Computed values

DFT (PBEsol) gives YMoN3 [Ama2] (+0.75% biaxial strain in the (010) plane) a lowest zone-center optical phonon frequency (negative if imaginary) of 66.82 cm⁻¹.
DFT (PBEsol) predicts that Li2NaInCl6 [R3] has a lowest zone-center optical phonon frequency (negative if imaginary) of 88.49 cm⁻¹.
DFT (PBEsol) predicts that ScAgS2 [R-3m] has a lowest zone-center optical phonon frequency (negative if imaginary) of 57.84 cm⁻¹, a mean electronic dielectric constant ε_∞ of 7.552, an orientationally averaged refractive index in the long-wavelength limit of 2.748 and a birefringence (n_e − n_o) of 0.154.
r2SCAN meta-GGA gives Sc3Sb2S [Immm] a lowest zone-center optical phonon frequency (negative if imaginary) of 72.73 cm⁻¹.
DFT (PBEsol) predicts that KRb3Pd2H4 [Amm2] (-2.4% uniaxial strain along [010]) has a lowest zone-center optical phonon frequency (negative if imaginary) of 36.27 cm⁻¹.
r2SCAN meta-GGA predicts that In4PAsSb2 [R3m] (remark: metallic, and in good metals electrons carry most of the heat; the lattice part leaves out scattering by electrons, so may be too high) has a lowest zone-center optical phonon frequency (negative if imaginary) of 29.90 cm⁻¹, an orientation-averaged phonon thermal conductivity at 300 K of 9.975 W/m-K, a lattice thermal conductivity perpendicular to the c axis at 300 K of 10.94 W/m-K and an average lattice thermal conductivity of the isotopically pure crystal at 300 K of 10.01 W/m-K.
DFT (PBEsol) predicts that CaGeTe2 [R-3m] (at 1 GPa) has a lowest zone-center optical phonon frequency (negative if imaginary) of 83.21 cm⁻¹, a mean electronic dielectric constant ε_∞ of 13.89 and an orientationally averaged refractive index in the long-wavelength limit of 3.727.
BEEF-vdW predicts that full-Heusler TaRu2Al has a lowest zone-center optical phonon frequency (negative if imaginary) of 170.0 cm⁻¹.